Simulation summary

compound; case; functional; remark; cluster binding energy per atom vs. separated adatoms on the surface (positive = bound) [eV]; energy to remove one atom from the cluster as an isolated adatom [eV]; energy required to break up into separate 4- and 2-atom clusters on the surface [eV]; energy required to break up into separate 3- and 3-atom clusters on the surface [eV]
Al_6 cluster adsorbed on a freestanding MoS2 monolayer with a top-side S vacancy concentration of 1/16; minimum-energy configuration found, non-reacted with the surface; rev-vdW-DF2; "the same calculation in r2SCAN+rVV10 missed its lab check; each separated part has a vacancy of its own"; 0.04; -0.13; -1.10; -0.98